Relaxed structures from a DFT study of Ru on Nb's site at the 1/2⟨111⟩ edge dislocation in Nb (Im-3m)

They can include metastable forms and reference structures, such as a clean host or a free molecule. Learned potentials proposed many of the starting structures, and made any amorphous part.

The defect in the dipole's cell (Nb413Ru), relaxed in PBEsol with the first 230 atoms held:
414
Lattice="32.6508 0 0 0.5205 27.8185 -2.6723 0 0 8.0168" pbc="T T T"
Nb 25.284 17.039 -1.354
Nb 22.582 17.095 -1.353
Nb 23.793 21.912 -1.389
Nb 20.648 22.086 -1.402
Nb 17.668 22.239 -1.383
Nb 23.89 26.363 -1.35
Nb 20.927 26.477 -1.362
Nb 17.927 26.644 -1.361
Nb 14.924 26.809 -1.356
Nb 19.906 17.304 -1.349
Nb 17.246 17.505 -1.334
Nb 26.84 26.405 -1.327
Nb 3.302 5.685 -0.053
Nb 6.39 5.885 -0.086
Nb 21.847 19.557 -0.133
Nb 19.237 19.814 -0.052
Nb 19.835 24.319 -0.05
Nb 24.354 0.816 -0.009
Nb 21.44 0.858 -0.006
Nb 27.271 0.87 -0.011
Nb 18.482 0.978 -0.004
Nb 15.481 1.141 0.003
Nb 12.477 1.31 0.004
Nb 21.5 5.403 -0.008
Nb 24.36 5.384 -0.013
Nb 27.224 5.407 -0.016
Nb 18.624 5.462 0.002
Nb 30.104 5.469 -0.021
Nb 0.351 5.561 -0.037
Nb 15.724 5.557 0.021
Nb 12.765 5.692 0.037
Nb 21.573 10.046 -0.038
Nb 24.371 10.016 -0.019
Nb 27.172 10.042 0.006
Nb 18.805 10.137 -0.041
Nb 29.946 10.129 0.016
Nb 16.091 10.279 -0.03
Nb 13.425 10.468 -0.014
Nb 24.377 14.71 -0.019
Nb 21.621 14.776 -0.034
Nb 27.14 14.761 -0.001
Nb 18.927 14.946 -0.017
Nb 16.256 15.135 0.001
Nb 24.396 19.438 -0.031
Nb 25.882 24.14 0.009
Nb 22.866 24.154 -0.032
Nb 16.822 24.494 -0.044
Nb 9.659 5.895 0.06
Nb 4.67 8.166 1.25
Nb 7.227 8.385 1.241
Nb 20.5 3.145 1.339
Nb 23.394 3.094 1.328
Nb 26.281 3.11 1.319
Nb 17.57 3.249 1.349
Nb 29.187 3.184 1.31
Nb 32.135 3.3 1.299
Nb 2.482 3.455 1.286
Nb 5.515 3.633 1.29
Nb 8.533 3.694 1.328
Nb 20.587 7.726 1.312
Nb 23.418 7.691 1.316
Nb 26.255 7.699 1.328
Nb 29.085 7.746 1.334
Nb 17.778 7.8 1.318
Nb 31.895 7.833 1.331
Nb 15.009 7.916 1.344
Nb 2.006 7.959 1.305
Nb 20.691 12.442 1.295
Nb 23.449 12.367 1.309
Nb 26.223 12.377 1.333
Nb 28.975 12.471 1.346
Nb 17.977 12.588 1.302
Nb 15.299 12.77 1.318
Nb 23.482 17.05 1.316
Nb 26.185 17.077 1.317
Nb 20.791 17.225 1.321
Nb 18.135 17.444 1.333
Nb 24.929 21.908 1.348
Nb 21.684 22.006 1.252
Nb 18.651 22.197 1.285
Nb 21.92 26.427 1.311
Nb 24.873 26.358 1.333
Nb 27.831 26.449 1.347
Nb 18.929 26.586 1.311
Nb 15.924 26.755 1.314
Nb 14.587 3.4 1.363
Nb 11.556 3.588 1.361
Nb 12.324 8.103 1.392
Nb 9.76 8.363 1.449
Nb 22.695 19.476 2.53
Nb 31.067 5.497 2.647
Nb 1.327 5.598 2.631
Nb 4.307 5.744 2.611
Nb 7.445 5.911 2.619
Nb 22.504 10.029 2.639
Nb 19.723 10.1 2.63
Nb 16.988 10.227 2.637
Nb 22.532 14.739 2.639
Nb 19.82 14.884 2.649
Nb 20.125 19.745 2.602
Nb 17.428 19.921 2.644
Nb 20.848 24.253 2.623
Nb 17.82 24.44 2.623
Nb 22.415 0.834 2.666
Nb 25.322 0.824 2.663
Nb 19.474 0.93 2.667
Nb 28.252 0.904 2.662
Nb 16.484 1.085 2.673
Nb 13.477 1.254 2.675
Nb 19.585 5.438 2.669
Nb 22.454 5.392 2.662
Nb 25.314 5.388 2.658
Nb 28.182 5.424 2.655
Nb 16.697 5.521 2.687
Nb 13.761 5.641 2.702
Nb 10.708 5.841 2.738
Nb 25.306 10.019 2.662
Nb 28.101 10.064 2.683
Nb 30.86 10.171 2.688
Nb 14.311 10.4 2.653
Nb 11.655 10.622 2.663
Nb 25.303 14.714 2.66
Nb 17.146 15.073 2.667
Nb 25.23 19.433 2.723
Nb 23.873 24.131 2.653
Nb 26.89 24.174 2.693
Nb 5.519 8.267 3.889
Nb 22.733 21.94 3.919
Nb 21.468 3.121 4.008
Nb 24.356 3.092 3.997
Nb 27.246 3.13 3.988
Nb 18.552 3.208 4.018
Nb 30.165 3.218 3.98
Nb 0.478 3.348 3.967
Nb 15.587 3.345 4.031
Nb 12.568 3.525 4.036
Nb 6.523 3.672 3.973
Nb 9.539 3.677 4.014
Nb 21.529 7.71 3.985
Nb 24.364 7.689 3.992
Nb 27.2 7.711 4.003
Nb 18.711 7.77 3.987
Nb 30.025 7.771 4.008
Nb 0.172 7.871 3.996
Nb 15.926 7.873 4.006
Nb 2.905 8.016 3.965
Nb 13.208 8.029 4.043
Nb 8.07 8.384 3.988
Nb 21.606 12.408 3.969
Nb 24.373 12.36 3.989
Nb 27.144 12.4 4.012
Nb 18.876 12.534 3.97
Nb 16.19 12.708 3.986
Nb 24.383 17.029 3.989
Nb 21.682 17.154 3.994
Nb 19.022 17.378 4
Nb 16.354 17.561 4.016
Nb 19.643 22.148 3.95
Nb 16.693 22.278 3.967
Nb 22.907 26.388 3.986
Nb 25.856 26.374 4.014
Nb 19.931 26.53 3.982
Nb 16.925 26.699 3.984
Nb 10.613 8.295 4.126
Nb 26.003 21.923 4.066
Nb 23.555 19.439 5.239
Nb 20.999 19.66 5.246
Nb 23.385 0.819 5.338
Nb 26.294 0.843 5.334
Nb 20.46 0.89 5.339
Nb 29.24 0.946 5.333
Nb 17.484 1.03 5.343
Nb 14.479 1.197 5.348
Nb 20.543 5.418 5.339
Nb 23.407 5.386 5.333
Nb 26.268 5.395 5.329
Nb 29.142 5.445 5.326
Nb 32.032 5.528 5.313
Nb 2.31 5.639 5.299
Nb 5.342 5.82 5.266
Nb 23.437 10.02 5.318
Nb 26.24 10.027 5.343
Nb 20.645 10.069 5.304
Nb 17.893 10.18 5.306
Nb 15.199 10.337 5.321
Nb 12.541 10.544 5.335
Nb 23.452 14.719 5.317
Nb 26.226 14.729 5.34
Nb 20.717 14.826 5.315
Nb 18.036 15.011 5.334
Nb 18.34 19.873 5.304
Nb 24.876 24.126 5.34
Nb 21.859 24.197 5.301
Nb 18.825 24.383 5.294
Nb 15.83 24.543 5.306
Nb 17.661 5.49 5.352
Nb 14.746 5.596 5.37
Nb 11.752 5.76 5.393
Nb 8.58 5.912 5.356
Nb 29.026 10.093 5.359
Nb 31.768 10.217 5.36
Nb 26.088 19.455 5.444
Nb 31.147 3.257 6.648
Nb 1.477 3.4 6.634
Nb 3.794 8.084 6.621
Nb 6.368 8.347 6.551
Nb 22.526 12.383 6.646
Nb 19.78 12.485 6.64
Nb 22.432 3.104 6.676
Nb 25.318 3.097 6.667
Nb 19.529 3.174 6.687
Nb 28.215 3.155 6.657
Nb 16.581 3.294 6.699
Nb 13.58 3.459 6.709
Nb 10.547 3.64 6.699
Nb 7.53 3.692 6.659
Nb 19.647 7.746 6.658
Nb 22.473 7.699 6.658
Nb 25.31 7.691 6.669
Nb 28.143 7.726 6.677
Nb 16.848 7.834 6.669
Nb 30.961 7.8 6.679
Nb 1.093 7.912 6.66
Nb 14.101 7.968 6.701
Nb 8.903 8.386 6.742
Nb 25.299 12.364 6.67
Nb 28.062 12.431 6.688
Nb 17.082 12.647 6.652
Nb 14.409 12.833 6.669
Nb 11.458 8.194 6.768
Nb 27.982 17.199 -1.357
Nb 30.642 17.42 -1.367
Nb 0.682 17.597 -1.374
Nb 3.414 17.72 -1.377
Nb 14.756 22.343 -1.364
Nb 11.872 22.406 -1.35
Nb 11.95 26.94 -1.353
Nb 6.121 26.962 -1.351
Nb 9.026 26.997 -1.352
Nb 14.545 17.659 -1.319
Nb 6.175 17.831 -1.337
Nb 8.985 17.81 -1.332
Nb 11.786 17.768 -1.317
Nb 27.055 21.978 -1.278
Nb 30.111 22.168 -1.315
Nb 33.053 22.272 -1.326
Nb 3.287 22.353 -1.344
Nb 6.137 22.37 -1.32
Nb 9.001 22.426 -1.344
Nb 29.827 26.547 -1.328
Nb 32.833 26.707 -1.333
Nb 3.176 26.851 -1.346
Nb 30.234 0.992 -0.014
Nb 0.585 1.144 -0.025
Nb 3.587 1.305 -0.031
Nb 6.558 1.436 -0.031
Nb 9.504 1.443 -0.003
Nb 32.67 10.269 0.012
Nb 2.695 10.452 0.001
Nb 5.356 10.674 -0.003
Nb 10.76 10.69 -0.009
Nb 8.058 10.795 -0.006
Nb 29.844 14.927 -0.015
Nb 32.522 15.12 -0.028
Nb 2.565 15.3 -0.032
Nb 13.564 15.309 0.016
Nb 5.293 15.425 -0.027
Nb 10.824 15.432 0.016
Nb 8.053 15.475 -0.008
Nb 29.542 19.787 0.021
Nb 32.268 19.935 -0.013
Nb 2.456 20.032 -0.025
Nb 16.509 19.964 -0.017
Ru 5.228 20.095 -0.021
Nb 8.014 20.124 -0.007
Nb 10.893 20.116 0.003
Nb 13.717 20.063 0.001
Nb 28.918 24.283 0.028
Nb 31.944 24.45 0.02
Nb 2.266 24.576 0.007
Nb 13.857 24.625 -0.031
Nb 5.172 24.666 -0.002
Nb 8.048 24.711 -0.012
Nb 10.938 24.699 -0.02
Nb 26.942 19.525 0.102
Nb 31.686 12.633 1.34
Nb 1.713 12.82 1.331
Nb 4.395 13.005 1.319
Nb 12.622 12.961 1.338
Nb 7.13 13.112 1.321
Nb 9.903 13.093 1.342
Nb 28.87 17.277 1.316
Nb 31.531 17.485 1.301
Nb 1.588 17.641 1.292
Nb 15.453 17.613 1.349
Nb 4.35 17.786 1.28
Nb 7.121 17.805 1.323
Nb 9.917 17.804 1.343
Nb 1.371 22.303 1.336
Nb 4.257 22.341 1.304
Nb 15.721 22.313 1.302
Nb 7.101 22.418 1.329
Nb 9.955 22.422 1.323
Nb 12.828 22.392 1.32
Nb 30.829 26.601 1.342
Nb 1.184 26.757 1.334
Nb 4.162 26.897 1.326
Nb 12.933 26.903 1.318
Nb 7.091 26.982 1.321
Nb 9.997 26.99 1.318
Nb 12.709 17.736 1.357
Nb 28.099 22.056 1.376
Nb 31.098 22.206 1.354
Nb 1.586 1.196 2.644
Nb 4.58 1.353 2.639
Nb 7.537 1.457 2.649
Nb 0.763 15.179 2.641
Nb 3.466 15.347 2.642
Nb 6.21 15.451 2.648
Nb 0.552 19.972 2.644
Nb 3.349 20.061 2.644
Nb 6.15 20.112 2.618
Nb 14.839 24.587 2.638
Nb 31.233 1.039 2.653
Nb 10.488 1.405 2.674
Nb 0.914 10.324 2.68
Nb 3.579 10.525 2.669
Nb 6.256 10.73 2.668
Nb 8.959 10.784 2.668
Nb 28.048 14.808 2.668
Nb 30.737 14.992 2.652
Nb 14.464 15.255 2.685
Nb 11.744 15.397 2.691
Nb 8.987 15.46 2.679
Nb 27.785 19.627 2.744
Nb 30.439 19.847 2.681
Nb 14.65 20.035 2.671
Nb 9.002 20.129 2.66
Nb 11.837 20.103 2.674
Nb 29.931 24.345 2.699
Nb 32.938 24.502 2.686
Nb 3.237 24.617 2.677
Nb 6.132 24.689 2.664
Nb 9.02 24.73 2.664
Nb 11.911 24.683 2.65
Nb 3.492 3.515 3.958
Nb 29.884 12.52 4.018
Nb 32.58 12.693 4.01
Nb 2.603 12.881 3.999
Nb 13.517 12.899 4.004
Nb 5.299 13.055 3.987
Nb 8.056 13.115 4.002
Nb 10.817 13.062 4.019
Nb 27.089 17.133 3.986
Nb 29.756 17.354 3.983
Nb 32.432 17.543 3.971
Nb 2.503 17.691 3.965
Nb 13.629 17.702 4.028
Nb 5.261 17.781 3.978
Nb 8.045 17.817 4.005
Nb 10.849 17.789 4.024
Nb 29.115 22.119 4.037
Nb 32.083 22.244 4.022
Nb 2.337 22.33 4.002
Nb 5.197 22.392 4
Nb 8.043 22.423 4.003
Nb 10.908 22.42 3.996
Nb 13.791 22.369 3.988
Nb 28.827 26.497 4.018
Nb 31.83 26.656 4.012
Nb 2.182 26.809 4.002
Nb 5.144 26.934 3.996
Nb 13.925 26.859 3.991
Nb 8.06 27 3.994
Nb 10.971 26.97 3.992
Nb 32.232 1.094 5.322
Nb 2.586 1.252 5.316
Nb 5.571 1.401 5.31
Nb 11.481 1.361 5.348
Nb 8.521 1.46 5.331
Nb 1.805 10.385 5.349
Nb 4.464 10.602 5.341
Nb 9.859 10.744 5.339
Nb 7.157 10.776 5.338
Nb 28.949 14.865 5.335
Nb 31.628 15.055 5.32
Nb 1.656 15.236 5.308
Nb 4.38 15.392 5.316
Nb 7.135 15.465 5.328
Nb 31.347 19.896 5.343
Nb 1.477 20.006 5.331
Nb 15.584 20.002 5.336
Nb 7.111 20.123 5.336
Nb 12.775 20.085 5.346
Nb 1.271 24.551 5.35
Nb 4.208 24.641 5.349
Nb 7.093 24.708 5.335
Nb 9.977 24.718 5.329
Nb 12.881 24.656 5.318
Nb 15.362 15.197 5.351
Nb 12.656 15.357 5.363
Nb 9.905 15.451 5.356
Nb 28.656 19.715 5.385
Nb 4.305 20.082 5.358
Nb 9.938 20.125 5.353
Nb 27.904 24.223 5.37
Nb 30.937 24.402 5.368
Nb 4.505 3.578 6.63
Nb 30.787 12.574 6.689
Nb 0.821 12.754 6.68
Nb 3.498 12.948 6.667
Nb 11.723 13.016 6.689
Nb 6.212 13.092 6.66
Nb 8.98 13.114 6.681

The defect in the perfect supercell (Nb215Ru), relaxed in PBEsol with the first 40 atoms held:
216
Lattice="22.6749 0 0 11.3375 20.8283 4.0084 0 0 8.0168" pbc="T T T"
Nb 14.172 0 0
Nb 15.117 0 2.672
Nb 15.117 9.257 2.672
Nb 9.448 13.886 2.672
Nb 12.282 13.886 2.672
Nb 15.117 13.886 2.672
Nb 17.951 13.886 2.672
Nb 14.172 2.314 4.008
Nb 14.172 6.943 4.008
Nb 14.172 11.571 4.008
Nb 22.675 16.2 4.008
Nb 25.509 16.2 4.008
Nb 28.344 16.2 4.008
Nb 13.227 0 5.345
Nb 13.227 9.257 5.345
Nb 10.393 13.886 5.345
Nb 13.227 13.886 5.345
Nb 16.061 13.886 5.345
Nb 18.896 13.886 5.345
Nb 24.565 18.514 5.345
Nb 27.399 18.514 5.345
Nb 12.282 11.571 6.681
Nb 15.117 11.571 6.681
Nb 20.785 16.2 6.681
Nb 23.62 16.2 6.681
Nb 26.454 16.2 6.681
Nb 29.288 16.2 6.681
Nb 14.172 9.257 8.017
Nb 11.338 13.886 8.017
Nb 14.172 13.886 8.017
Nb 17.006 13.886 8.017
Nb 25.509 18.514 8.017
Nb 13.227 11.571 9.353
Nb 16.061 11.571 9.353
Nb 21.73 16.2 9.353
Nb 24.565 16.2 9.353
Nb 27.399 16.2 9.353
Nb 30.233 16.2 9.353
Nb 23.62 18.514 10.689
Nb 26.454 18.514 10.689
Nb 8.493 0.009 0.002
Nb 11.334 0.003 0
Nb 4.716 2.324 1.343
Nb 7.544 2.324 1.336
Nb 10.385 2.316 1.34
Nb 13.227 2.315 1.337
Nb 16.063 2.315 1.334
Nb 18.901 2.32 1.332
Nb 21.743 2.322 1.33
Nb 1.906 2.362 1.311
Nb 4.717 6.933 1.339
Nb 7.545 6.933 1.336
Nb 10.384 6.941 1.34
Nb 13.226 6.942 1.337
Nb 3.758 4.63 2.638
Nb 0.949 0.012 2.674
Nb 3.774 0.018 2.669
Nb 6.613 0.002 2.68
Nb 9.443 0.004 2.675
Nb 12.278 0.002 2.673
Nb 17.957 0.003 2.67
Nb 20.793 0.004 2.67
Nb 6.605 4.629 2.667
Nb 9.443 4.628 2.674
Nb 12.279 4.629 2.675
Nb 15.117 4.628 2.671
Nb 17.959 4.629 2.669
Nb 20.802 4.628 2.658
Nb 23.625 4.628 2.666
Nb 23.624 9.245 2.672
Nb 26.449 9.241 2.668
Nb 6.613 9.256 2.676
Nb 9.444 9.254 2.675
Nb 12.278 9.255 2.673
Nb 17.957 9.254 2.67
Nb 20.793 9.253 2.669
Nb 20.786 13.886 2.672
Nb 23.62 13.881 2.674
Nb 2.834 2.328 4.008
Nb 5.652 2.327 4.016
Nb 8.49 2.32 4.012
Nb 11.333 2.316 4.012
Nb 17.011 2.317 4.005
Nb 19.854 2.32 4.004
Nb 22.69 2.326 4.001
Nb 5.653 6.931 4.014
Nb 8.49 6.937 4.013
Nb 11.333 6.941 4.012
Nb 17.011 6.941 4.005
Nb 19.854 6.938 4.005
Nb 22.691 6.931 4
Nb 25.509 6.93 4.008
Nb 8.501 11.569 4.008
Nb 11.336 11.571 4.009
Nb 17.007 11.571 4.007
Nb 19.843 11.57 4.007
Nb 22.677 11.567 4.008
Nb 25.509 11.561 4.008
Nb 28.341 11.567 4.008
Nb 11.34 16.203 4.01
Nb 14.173 16.205 4.009
Nb 17.004 16.204 4.007
Nb 19.839 16.203 4.01
Nb 31.18 16.202 4.008
Nb 1.894 0.017 5.347
Nb 4.719 0.013 5.344
Nb 7.55 0.005 5.348
Nb 10.387 0.003 5.347
Nb 16.066 0.002 5.344
Nb 18.899 0.003 5.341
Nb 21.73 0.001 5.339
Nb 4.717 4.63 5.35
Nb 10.385 4.628 5.347
Nb 13.227 4.629 5.345
Nb 16.065 4.628 5.341
Nb 18.9 4.629 5.343
Nb 21.738 4.629 5.348
Nb 24.569 9.239 5.347
Nb 27.395 9.246 5.342
Nb 7.551 9.253 5.346
Nb 10.387 9.254 5.346
Nb 16.066 9.255 5.344
Nb 18.9 9.254 5.341
Nb 21.73 9.256 5.337
Nb 7.557 13.886 5.344
Nb 21.732 13.884 5.346
Nb 24.565 13.883 5.346
Nb 27.398 13.881 5.342
Nb 10.396 18.52 5.345
Nb 13.227 18.524 5.346
Nb 16.058 18.526 5.344
Nb 18.892 18.518 5.345
Nb 21.727 18.517 5.344
Nb 30.235 18.516 5.344
Nb 7.541 4.629 5.359
Nb 24.584 4.629 5.377
Nb 6.6 2.322 6.686
Nb 9.442 2.32 6.684
Nb 12.281 2.315 6.682
Nb 15.118 2.315 6.679
Nb 17.959 2.316 6.676
Nb 20.798 2.324 6.68
Nb 23.625 2.324 6.675
Nb 3.76 2.364 6.706
Nb 3.762 6.896 6.705
Nb 6.6 6.935 6.685
Nb 9.443 6.937 6.684
Nb 12.281 6.942 6.682
Nb 15.117 6.942 6.68
Nb 17.958 6.942 6.676
Nb 20.799 6.934 6.68
Nb 23.626 6.933 6.674
Nb 6.61 11.565 6.68
Nb 9.446 11.569 6.681
Nb 17.954 11.569 6.681
Nb 20.789 11.568 6.68
Nb 23.623 11.56 6.681
Nb 26.454 11.562 6.678
Nb 9.449 16.2 6.681
Nb 12.284 16.205 6.683
Nb 15.116 16.204 6.679
Nb 17.95 16.202 6.679
Nb 0.011 0.015 8.018
Nb 2.834 0.017 8.016
Nb 5.656 0.017 8.017
Nb 17.01 0.003 8.016
Nb 19.85 0.009 8.015
Ru 2.833 4.628 8.016
Nb 5.612 4.627 8.021
Nb 8.496 4.629 8.022
Nb 11.335 4.629 8.019
Nb 14.172 4.628 8.017
Nb 17.009 4.628 8.014
Nb 19.847 4.628 8.011
Nb 22.73 4.63 8.012
Nb 5.658 9.242 8.014
Nb 8.494 9.248 8.018
Nb 19.85 9.249 8.014
Nb 22.687 9.24 8.017
Nb 25.509 9.24 8.016
Nb 11.333 9.254 8.017
Nb 17.01 9.254 8.017
Nb 8.501 13.883 8.017
Nb 19.842 13.883 8.015
Nb 22.677 13.882 8.018
Nb 25.509 13.881 8.016
Nb 28.341 13.882 8.015
Nb 11.34 18.519 8.016
Nb 14.172 18.525 8.017
Nb 17.005 18.519 8.017
Nb 19.838 18.516 8.018
Nb 22.674 18.515 8.018
Nb 28.345 18.515 8.016
Nb 31.18 18.516 8.017
Nb 18.901 6.938 9.349
Nb 21.742 6.935 9.347
Nb 24.582 6.893 9.327
Nb 16.063 6.942 9.351
Nb 7.556 11.569 9.352
Nb 10.39 11.568 9.353
Nb 18.899 11.569 9.352
Nb 21.735 11.563 9.352
Nb 24.564 11.561 9.354
Nb 27.396 11.56 9.352
Nb 10.395 16.202 9.354
Nb 13.229 16.203 9.355
Nb 16.061 16.205 9.351
Nb 18.895 16.2 9.353
Nb 26.453 13.883 10.687
Nb 29.287 13.883 10.688
Nb 12.285 18.525 10.69
Nb 15.117 18.525 10.687
Nb 17.946 18.523 10.69
Nb 20.782 18.517 10.69
Nb 29.291 18.517 10.689
Nb 32.125 18.516 10.69
